PBE+D3(BJ) run on InGaSe2 (P63mc), sheet, 1 layer (remark: doubtful) finished: valence band maximum below the vacuum level = 5.86 eV
DFT-LDA run on YNi2 (Fd-3m), Ag substituting for Ni, 1 in 16 finished: mean density of states in a window of roughly ±0.4 eV centred on E_F = 0.696 states/eV per atom
DFT (PBEsol) run on GeS, 2D sheet finished: electron affinity = 3.47 eV
r2SCAN meta-GGA run on CsCd4As3 (R-3m), neutral cadmium monovacancy (4-fold site), 32-atom supercell finished: avg. 1NN radial relaxation around the defect (+ outward, − inward) = 0.032 Å, maximum change in position of a host atom = 0.349 Å